Simulation summary

formula  space group  method  mean distance from Mo to its 12 nearest neighbours [Å]
CrMoPt2Ni12  Cmmm, No. 65  r²SCAN  2.561
Mo2Co3Pt4  C2/m  GGA-PBEsol  2.666